Compound & Space group & Functional & Result \\
\hline
ScMg$_3$Ag & C2/m, monoclinic & DFT (r2SCAN) & imaginary dielectric function ε$_2$ (interband only) at 0.5 eV 104; imaginary dielectric function ε$_2$ (interband only) at 0.75 eV 63; imaginary dielectric function ε$_2$ (interband only) at 1 eV 35; imaginary dielectric function ε$_2$ (interband only) at 1.25 eV 26; imaginary dielectric function ε$_2$ (interband only) at 1.5 eV 21; imaginary dielectric function ε$_2$ (interband only) at 2 eV 16 \\
Sr$_3$Al$_3$Ge$_2$ & Cmcm, orthorhombic & DFT (r2SCAN) & Sr 4d partial density of states at the Fermi level per eV per Sr atom 0.41; Al 3p partial density of states at the Fermi level per eV per Al atom 0.30; Ge 4s partial density of states at the Fermi level per eV per Ge atom 0.023; Ge 4p partial density of states at the Fermi level per eV per Ge atom 0.11 \\